Calculated properties

Within r2SCAN, TaO(PO4) in P4/n (at 600 K) is found to have an a-axis phonon thermal conductivity κph of 5.8 W m⁻¹ K⁻¹, a lattice thermal conductivity κl in the b direction of 5.8 W m⁻¹ K⁻¹ and a c-axis lattice thermal conductivity of 4.9 W m⁻¹ K⁻¹.